{"compound": "a-InGaZnO₄ (low density, 5.24 g/cc)", "system": "O atom (bonded to 3 In and 1 Zn; to 2 In and 2 Zn without the defect; 3.03 Å from the defect) at an O vacancy holding one H (charge -1; as H on metal; the missing O was bonded to 2 In and 1 Zn; nearest metals In at 1.6 Å, In at 1.8 Å, Zn at 2.2 Å, Zn at 2.6 Å and In at 3.4 Å)", "method": "r²SCAN", "remark": "such values missed their lab check; a learned potential made the glass; metals trap two of the electrons, and in HSE06 such forms are almost never as stable as charge +1", "¹⁷O quadrupolar coupling constant C_Q [MHz]": 2.18, "quadrupolar asymmetry parameter ηQ": 0.70}
{"compound": "am-Ga₂O₃", "system": "O atom (bonded to 3 Ga; 3.71 Å from the defect) at an O vacancy (charge +2; the missing O was bonded to 3 Ga; nearest metals Ga at 2.4 Å, Ga at 2.5 Å, Ga at 2.6 Å, Ga at 3.5 Å and Ga at 3.5 Å)", "method": "r²SCAN", "remark": "such values missed their lab check; a learned potential made the glass; includes a lasting rearrangement of the glass", "¹⁷O quadrupolar coupling constant C_Q [MHz]": 4.43, "quadrupolar asymmetry parameter ηQ": 0.68}
{"compound": "amorphous indium gallium oxide with an atomic In:Ga ratio of 3:1", "system": "O atom (bonded to 3 In and 1 Ga; 2.68 Å from the defect) at an O vacancy holding two H (charge +2; as one H on metal and a hydroxyl; the missing O was bonded to 2 In and 2 Ga; nearest metals Ga at 2.0 Å, In at 2.2 Å, Ga at 2.2 Å, In at 2.7 Å and Ga at 3.4 Å)", "method": "r²SCAN", "remark": "such values missed their lab check; a learned potential made the glass", "¹⁷O quadrupolar coupling constant C_Q [MHz]": 2.81, "quadrupolar asymmetry parameter ηQ": 0.49}
{"compound": "amorphous In-Zn oxide (In:Zn = 1:2)", "system": "O atom (bonded to 2 In and 1 Zn at 1.90 to 2.17 Å), defect-free, quenched sample 2", "method": "HSE06 on r²SCAN geometries", "remark": "such values missed their lab check; a learned potential made the glass", "¹⁷O quadrupolar coupling constant C_Q [MHz]": 4.73}
{"compound": "am-In₂O₃", "system": "O atom (bonded to 3 In at 2.05 to 2.09 Å) (the lower in coupling of 2 such), melt-quench model no. 2, without defects", "method": "r²SCAN", "remark": "such values missed their lab check; a learned potential made the glass", "¹⁷O quadrupolar coupling constant C_Q [MHz]": 5.28, "quadrupolar asymmetry parameter ηQ": 0.54}
{"compound": "a-In–Ga–Zn–O with cation ratio In:Ga:Zn = 5:1:6", "system": "O atom (bonded to 2 In and 1 Ga; 2.65 Å from the defect) at an O vacancy holding two H (charge 0; as two H on metals; the missing O was bonded to 3 In; nearest metals In at 2.0 Å, In at 2.4 Å, In at 2.5 Å, In at 2.6 Å and In at 3.1 Å)", "method": "LAK on r²SCAN geometries", "remark": "such values missed their lab check; a learned potential made the glass; includes a lasting rearrangement of the glass", "¹⁷O quadrupolar coupling constant C_Q [MHz]": 4.60}
{"compound": "amorphous indium zinc oxide with an atomic In:Zn ratio of 1:1", "system": "O atom (bonded to 2 In and 2 Zn; to 2 In and 3 Zn without the defect; 2.45 Å from the defect) at interstitial H (charge -1; as H on metal; nearest metals Zn at 1.7 Å, In at 1.8 Å, Zn at 2.5 Å, In at 2.8 Å and Zn at 3.3 Å)", "method": "HSE06 on r²SCAN geometries", "remark": "such values missed their lab check; a learned potential made the glass; usually not the lowest form at this charge", "¹⁷O quadrupolar coupling constant C_Q [MHz]": -3.60}